Zr2Fe8SiGe3 (Amm2); r2SCAN (remark: doubtful); ω_max(Γ) of the simulation cell 420.6 1/cm; energy of mixing ΔE_mix (reference states: ZrFe4Si2 and ZrFe4Ge2, both in space group P42/mnm) 0.534 meV per atom
SrNiS3 (P63/mmc); PET-MAD-S 1.6 (machine-learned potential); ω_max(Γ) of the simulation cell 376.3 1/cm
MgScTi4Ni6 (I4/mmm); MACE-MPA-0 (machine-learned potential); ω_max(Γ) of the simulation cell 266.2 1/cm; energy of mixing ΔE_mix (reference states: ScTi2Ni3 and MgTi2Ni3, both in space group P4/mmm) -7.827 meV per atom
ZnCuSn2O6 (R3); SevenNet-l3i5 (machine-learned potential); ω_max(Γ) of the simulation cell 555.9 1/cm
ScAl3As4S16 (I-4); PET-OMat-S (machine-learned potential); ω_max(Γ) of the simulation cell 457.0 1/cm
In3P2Sb (I-4m2); SevenNet-0 (machine-learned potential); ω_max(Γ) of the simulation cell 298.1 1/cm
Zr4Ir4Cu4Al3Ga (P-43m); MACE-MPA-0 (machine-learned potential); ω_max(Γ) of the simulation cell 275.0 1/cm; energy of mixing ΔE_mix (reference states: ZrIrCuAl and ZrIrCuGa, both in space group F-43m) -2.107 meV per atom
Cd2ZnNAs (P21/m); PET-MAD-S 1.6 (machine-learned potential); ω_max(Γ) of the simulation cell 584.4 1/cm